{"formula": "Y3ScO6", "sg": "R3", "case": "-0.8% uniaxial strain along [0001]", "xc": "DFT (PBEsol)", "average electron effective mass [mₑ]": 0.65}
{"formula": "cinnabar (mercury sulfide)", "xc": "HSE06+D3", "remark": "doubtful: two programs disagree under rev-vdW-DF2", "unit cell dimension a [Å]": 4.278, "experiment": "a = 4.148, c = 9.496 Å (cinnabar)"}
{"formula": "TiMoNiRu5", "sg": "Pmm2", "case": "on the lattice of TiMoNiAl5", "xc": "DFT (r2SCAN)", "DOS within ~0.2 eV of EF [states/eV per atom]": 0.902}
{"formula": "TaCr2Mo8", "sg": "C2/m", "xc": "SevenNet-l3i5 (machine-learned potential)", "E_f [eV atom⁻¹]": 0.0}
{"formula": "TaW5Cr", "sg": "Fmm2", "xc": "DFT (r2SCAN)", "density ρ [g/cm³]": 17.54, "average distance from each atom to its closest neighbor [Å]": 2.668, "unit cell dimension a [Å]": 3.154, "b-axis lattice constant [Å]": 4.476, "c [Å]": 30.91, "mean distance d_avg of the 8 nearest atoms from the Cr site [Å]": 2.658}
{"formula": "Ga5AlAs4Sb2", "sg": "P3m1", "xc": "PBEsol+D3(BJ)", "remark": "doubtful: it includes the strain energy of another functional's geometry", "E_f [eV atom⁻¹]": -0.2}
{"formula": "HfTa2W8", "sg": "C2/m", "case": "+0.75% uniaxial strain along [001]", "xc": "PET-OMat-S (machine-learned potential)", "mean atomic volume [Å^3/atom]": 17}
{"formula": "MgLaPd", "sg": "C2/m", "case": "at 2 GPa", "xc": "DFT (r2SCAN)", "DOS within ~0.2 eV of EF [states/eV per atom]": 0.765}
{"formula": "CuGaSnSe4", "sg": "Imma", "xc": "hybrid DFT (HSE06)", "calculated Eg (direct) [eV]": 0.964}
{"formula": "HfMoCN", "sg": "R3m", "xc": "PET-MAD-S 1.6 (machine-learned potential)", "Hill-averaged shear modulus GH [GPa]": 120.0, "Young's modulus (Voigt–Reuss–Hill average) [GPa]": 313.1, "elastic stiffness c11 [GPa]": 421.5, "elastic stiffness c12 [GPa]": 190.6, "elastic stiffness c13 [GPa]": 191.9, "elastic stiffness c33 [GPa]": 415.6}
{"formula": "tetragonal strontium titanate", "sg": "I4/mcm", "xc": "DFT (PBEsol)", "remark": "doubtful", "lowest optical phonon frequency at Γ (imaginary shown as negative) [cm-1]": -48.98}
{"formula": "Co3Al2Si", "sg": "P4/mmm", "case": "no spin", "xc": "mBEEF", "DOS within ~0.4 eV of EF [states/eV per atom]": 0.584}
{"formula": "Zr8Cr", "sg": "I4/mmm", "xc": "DFT (r2SCAN)", "E_f [eV atom⁻¹]": 0.2}
{"formula": "C13H11Br2N2Sb", "sg": "Cm", "case": "+1.6% biaxial strain in the (001) plane, other dimensions held", "xc": "DFT (PBEsol)", "E_strain [meV per atom]": 0.317, "half-trace of the in-plane stress tensor (compression negative) [GPa]": 0.216}
{"formula": "CaPb2Br6", "sg": "R-3m", "xc": "hybrid DFT (HSE06)", "average electron effective mass [mₑ]": 0.44}
{"formula": "Y4Hf3", "sg": "I4/mmm", "xc": "DFT (LDA)", "E_f [eV atom⁻¹]": 0.1}
{"formula": "WSn2O6", "sg": "P4_2/mnm", "xc": "DFT (r2SCAN)", "DOS within ~0.4 eV of EF [states/eV per atom]": 0.234}
{"formula": "cinnabar cadmium telluride", "sg": "P3_121", "case": "+2.4% shear strain between [11-20] and [0001]", "xc": "hybrid DFT (HSE06)", "remark": "doubtful", "calculated energy gap [eV]": 0.9, "experiment": "unstrained CdTe (phase not stated): band gap 1.5 eV (unstressed)"}
{"formula": "K2LiGaF6", "sg": "Fm-3m", "xc": "vdW-DF3-opt2", "calculated energy gap [eV]": 6.3}
{"formula": "In2AlP2As", "sg": "P3m1", "case": "+1.6% biaxial strain in the (0001) plane", "xc": "hybrid DFT (HSE06)", "mean atomic volume [Å^3/atom]": 25}
{"formula": "Ti4Ru2NiAl9", "sg": "P4mm", "xc": "HSE12s", "calculated energy gap [eV]": 0.0}
{"formula": "Sr2TeSe2", "sg": "I4/mmm", "xc": "MACE-MPA-0 (machine-learned potential)", "mean atomic volume [Å^3/atom]": 31}
{"formula": "Ca4SbBr5", "sg": "C2/m", "xc": "HISS", "calculated Eg (direct) [eV]": 2.439, "hole eff. mass (directional harmonic avg.) [mₑ]": 0.570}
{"formula": "TaTiCo3Cu", "sg": "R3m", "case": "+2.4% uniaxial strain along [0001]", "xc": "r²SCAN+SOC", "mean atomic volume [Å^3/atom]": 12}